Within transition-state theory on ωB97M-V//r²SCAN+rVV10, the reaction O-[C5H13O2Si]* + MoO2Cl2 → O-MoOCl2(O[C5H13O2Si])* at a full inhibitor layer of trimethoxy(propyl)silane (bound by Si(nPr)(OMe)3 + H* → SiC5H13O2* + CH4O; 2.8 per nm²), less one molecule per cell, on a-SiO2 (4.1 OH/nm²) (cell footprint 1.45 nm², gas pressure set to 10 Pa) (remark: not checked against measurements; from a constrained structure, not a true saddle; one patch of a glass that a learned potential made; the slab has a lower form; the true top may be higher; with estimated vibrations) is found to have a log10 of the rate constant of the reaction from the adsorbed state in s⁻¹ (400 °C) of 3.5.
A Zn atom (bonded to 4 O; 2.10 Å from the defect) at an O vacancy (charge 0; the missing O was bonded to 2 Ga and 1 Zn; nearest metals Ga at 1.4 Å, Ga at 1.4 Å, Zn at 2.1 Å, In at 3.1 Å and Zn at 3.2 Å) in amorphous 1:1:2 indium-gallium-zinc oxide was studied in HSE06 on r²SCAN geometries (remark: such values missed their lab check; a learned potential made the glass), where its quadrupole coupling C_Q of ⁶⁷Zn equals 15.2 MHz.
H atom transfer from adsorbed CH3CH2CH2CH3 to the Si-terminated (112) surface of tetragonal WSi2, leaving CH3CH2CH2CH2* was studied in rev-vdW-DF2, where its C-H distance in the transition state (breaking bond) equals 1.49 Å, its magnitude of the transition state's imaginary frequency (rigid slab) equals 1290 cm-1, its net Bader charge on the adsorbate in the transition state equals -0.41 e and its zero-point correction to the forward barrier equals -0.15 eV.
a regular Ge-Ge bond near the interface of nitrided GeO2 on Ge(001) (1.1 Å into the Ge from interface 2, total charge 0, reaction: among the atoms of Ge-Ge + HF, a step that breaks Ge-Ge and F-H and forms Ge-H, Ge-H and Ge-F) was studied in HISS + transition-state theory with a kT/h prefactor (remark: one path at one site in one model; a more direct path may be much lower; not checked against measurements), where its log10 of the zero-point-corrected forward rate per second (at 125 °C) equals -11.3, its log10 of the zero-point-corrected forward rate per second (at 400 °C) equals -1.2, its log10 of the zero-point-corrected reverse rate per second (at 125 °C) equals -2.4 and its log10 of the zero-point-corrected reverse rate per second (at 400 °C) equals 4.1.
Within DFT (LDA), P42/nmc tetragonal ZrO2 containing 9.38% aluminum and 9.38% vanadium on the metal sites (σ = 0, single SQS configuration, Zr26Al3V3O64) (remark: not checked against measurements; the tetragonal cell is distorted, and is tetragonal only on average) is found to have a shortest edge of the pseudocubic cell of 4.978 Å, a middle edge of the pseudocubic cell of 4.979 Å and a longest edge of the pseudocubic cell of 5.172 Å.
The reaction CH3O3S* → CH3O2S* + O* at a full inhibitor layer of methanesulfonic acid (bound by MeSO3H → CH3SO3* + ½ H2; 5.4 per nm²) on bare (111) face of copper (1.48 nm² supercell) was studied in transition-state theory on optB88-vdW//r²SCAN+rVV10 (remark: r2SCAN+rVV10 missed its lab check on layers' densities and losses; faster ways of decomposing weren't searched; other bonds change too; the initial surface has a lower form; the product can fall back, so it assumes a further step that takes 1 s; the products may lie far above their lowest places), where its log10 of the net rate per site in s⁻¹, ignoring competing reactions (150 °C) equals -7.7, its log10 of the net rate per site in s⁻¹, ignoring competing reactions (250 °C) equals -6.2, its log10 of the net rate per site in s⁻¹, ignoring competing reactions (350 °C) equals -5.2 and its log10 of the net rate per site in s⁻¹, ignoring competing reactions (450 °C) equals -4.5.
Within PBE0-D3(BJ)//ωB97X-D3(BJ), the gas-phase reaction MoF6 + cyclo[NHSiH2NHSiH2] → Mo(cyclo[NSiH2NHSiH2])F5 + HF (second reactant: a molecular model of a silazane ring of two Si; surface modeled: silicon nitride) (remark: not checked against measurements; a structure keeps a stray imaginary mode) is found to have a reaction enthalpy at 298 K of -4.6 kJ/mol.
Fe in an interstitial position (Fe_i) in B3 aluminum arsenide (charge state 0, 2 unpaired spins) was studied in DFT-HSE06, where its on-site force constant of Fe (in any direction) equals 3.9 eV/Å².
the reaction MoO2F* → MoO2* + F* on Mo(110) precovered with 10.7 O per nm² (1.12 nm² cell) was studied in harmonic transition-state theory on r²SCAN+rVV10//rev-vdW-DF2 (remark: the same calculation in rev-vdW-DF2 missed its lab check on clean surfaces' barriers; the layer rearranges into a higher form than its reference, and a lower one may exist; the layer has a lower arrangement that the search missed; the barrier may be too high, as the path starts above the reactants' lowest state; the surface itself rearranges), where its log10 of the forward rate constant in s⁻¹ (200 °C) equals -11.6, its log10 of the forward rate constant in s⁻¹ (300 °C) equals -7.4, its log10 of the forward rate constant in s⁻¹ (400 °C) equals -4.5 and its log10 of the backward rate constant in s⁻¹ (300 °C, per site at unit coverages) equals 2.1.
C absorbed interstitially just under the (111) surface of Rh (1.8 C atoms/nm², lowest-energy site 2.15–4.3 Å below the surface) was studied in RPBE on rescaled rev-vdW-DF2 geometries (remark: the same calculation in rev-vdW-DF2 missed its lab check on pure metals), where its absorption energy (C taken from gaseous CH4 minus 2 H2, negative if exothermic) equals 2.34 eV and its energy relative to C on the surface equals 0.67 eV.
diffusion of the Cu vacancy along the metastable form of the Σ5 (310)[001] symmetric tilt grain boundary in θ-CuAl2 was studied in DFT-PBEsol (remark: not checked against measurements; metastable, as the host can rebuild around the defect), where its segregation energy from the same defect in bulk CuAl2 (negative if bound) equals -0.35 eV.
Within ωB97X-D3(BJ), the gas-phase ligand-exchange TS for MoO2F2 + SiH2Cl2 → MoO2ClF + SiH2ClF (singlet-state reaction) is found to have a magnitude of the imaginary frequency of 156 cm-1 and a total Hirshfeld charge on the first reactant's atoms of -0.02 e.
the aqueous-phase reaction of GeH3-OH with HF and H3O⁺ that breaks the Ge–O bond (3 additional explicit water molecules, 1 M preassociated etchant, associative pathway) was studied in ωB97M-V/SMD//B3LYP-D4 (remark: this method missed its lab check), where its Gibbs energy of the reactant complex relative to the separated reactants (25 °C) equals 14.5 kJ/mol, its Gibbs energy of the intermediate relative to the separated reactants (adduct, 25 °C) equals 5.1 kJ/mol, its Gibbs energy of the second transition state relative to the separated reactants (Ge-O breaks, 25 °C) equals 8.8 kJ/mol and its Gibbs energy of the product complex relative to the separated reactants (25 °C) equals -0.9 kJ/mol.
Within transition-state theory on r²SCAN+rVV10 (no better than guessing on published processes), the initial uptake of Mo(CO)6 after the inhibitor benzotriazole (100 Pa; a full layer wherever it stays) on bare W(110) versus amorphous Si3N4 with 4.3 NH2 and 4.3 NH per nm² (precursor at 10 Pa) (remark: this method missed its lab check on sticking probabilities; first steps on ideal surfaces, not a film's selectivity; one patch of a glass that a learned potential made; the limits are for a further step that takes 1 s or no time; the slab has a lower form; this approach missed its lab check on selectivity; uptake on W(110) is rough) is found to have a lower limit of log10 of the uptake rate on W(110) over that on Si3N4 (350 °C) of 9.9 and a upper limit of log10 of the uptake rate on W(110) over that on Si3N4 (350 °C) of 13.7.
gaseous SiMe2(nPr) (name: dimethyl(propyl)silicon) was studied in ωB97M-V without VV10//ωB97X-D3(BJ), where its dipole moment equals 0.66 D.
Within DD-PBE0 on HSE06 geometries, a substitutional Fe impurity at the Zr site (Fe_Zr) in monoclinic zirconium dioxide (charge +2, spin 3, about C1 symmetry, nucleus: O with 1 Fe at 1.94 Å and 3 Zr at 2.26 to 2.73 Å, 1.94 Å from the atom with the most spin) is found to have an isotropic ¹⁷O hyperfine coupling a of -6.53 MHz, an axial ¹⁷O hyperfine coupling b (A∥ = a + 2b) of -3.42 MHz, a quadrupole coupling eQVzz/h of ¹⁷O of -3.26 MHz and a net spin on the atom (in its Voronoi cell) of 0.163 electrons.
a free pair of neutral helium and sulfur atoms (sign convention: + for a positive S end, state: lowest found) was studied in scalar-relativistic r²SCAN, where its dipole moment (1.2 Å apart) equals -1.37 D, its dipole moment (1.3 Å apart) equals -1.30 D, its dipole moment (1.4 Å apart) equals -1.20 D, its dipole moment (1.5 Å apart) equals -1.09 D, its dipole moment (1.6 Å apart) equals -0.96 D and its dipole moment (1.8 Å apart) equals -0.76 D.
AlCp adsorbed on Al-terminated Al3Ta(110) was studied in RPBE//rev-vdW-DF2 (remark: the same calculation in rev-vdW-DF2 missed its lab check on binding energies), where its harmonic free energy of adsorption at 10 Pa (200 °C) equals 0.63 eV, its harmonic free energy of adsorption at 10 Pa (300 °C) equals 0.88 eV and its harmonic free energy of adsorption at 10 Pa (400 °C) equals 1.12 eV.
Within RPBE ΔSCF on r²SCAN+rVV10 geometries, a C atom (in CH3; bonded to 3 H, and to Si of the surface) of reacted AlMe2Cl (split into CH3AlCl (on Co and Si) and CH3 (on Si)) on clean CoSi2(111) surface with Si–Co–Si trilayer termination (at a coverage of 0.91/nm²) (remark: its lab check passed, but had no case like this; other products may be lower) is found to have a core-level C 1s binding energy (from the Fermi level, calibrated to one measured line) of 283.30 eV.
Within DFT-r2SCAN, a Zn atom (bonded to 4 O; 2.78 Å from the defect) at an O vacancy holding two H (charge +2; as one H on metal and a hydroxyl; the missing O was bonded to 3 In and 1 Zn; nearest metals Zn at 2.1 Å, In at 2.1 Å, In at 2.2 Å, In at 2.7 Å and Zn at 2.8 Å) in amorphous In-Zn-O with In:Zn = 1:3 (remark: such values missed their lab check; a learned potential made the glass) is found to have a quadrupole coupling C_Q of ⁶⁷Zn of 24.7 MHz and a field-gradient asymmetry η of 0.67.
Within DFT-r2SCAN, an O atom (bonded to 2 In, 1 Ga and 1 Zn; 3.65 Å from the defect) at interstitial H (charge +1; as a hydroxyl; nearest metals Zn at 2.5 Å, In at 2.6 Å, Ga at 2.9 Å, Zn at 2.9 Å and Zn at 3.1 Å) in InGaZnO4 (amorphous, quench rate = 3 K/ps) (remark: such values missed their lab check; a learned potential made the glass; includes a lasting rearrangement of the glass) is found to have a quadrupole coupling C_Q of ¹⁷O of -2.73 MHz and a field-gradient asymmetry η of 0.41.
Within HSE06-D3(BJ)//r²SCAN+rVV10, the reaction Al* + NH3(g) → Al(NH3)* at a top Al atom (originally bonded to 2 O and 2 F) on a-Al2O3 with an areal fluorine density of 7.2×10¹⁴ cm⁻² (1.11 nm² surface cell) (remark: not checked against measurements; a state may be metastable; one patch of a glass that a learned potential made; the surface is metastable, as it has a lower form) is found to have a reaction energy of the ligand's uptake of -1.25 eV.
Within r²SCAN-D4//ωB97X-D3(BJ), the gas-phase dissociation SiEt3Cl → SiEt2Cl + C2H5 (remark: not checked against measurements) is found to have a bond dissociation energy at 0 K of 3.43 eV.
The reaction ethanedithiol → C2H5S2* + H* (by S-H scission; ethanedithiol = 1,2-ethanedithiol) on a-HfO2 (6.7 OH/nm²) (cell footprint 1.19 nm², gas pressure set to 10 Pa) was studied in transition-state theory on optB88-vdW//r²SCAN+rVV10 (remark: r2SCAN+rVV10 missed its lab check on sticking probabilities; one patch of a glass that a learned potential made; with estimated vibrations), where its log10 of the rate constant of the reaction from the adsorbed state in s⁻¹ (250 °C) equals 9.5.